DFT results

With r2SCAN+D3(BJ)-ATM, we obtain for the $\mathrm{P_{C}}$ defect (site 3 of 4) in Sn$_2$Si$_3$C$_4$Ge (Cm) (1 of 12 replaced) a density of states N(E) averaged over approximately E$_F$ ± 0.4 eV of 0.130 states/eV per atom.

Calculations on Sc$_6$NiTe$_2$ (P31m) with r2SCAN meta-GGA yield a density of states N(E) averaged over approximately E$_F$ ± 0.4 eV of 0.987 states/eV per atom.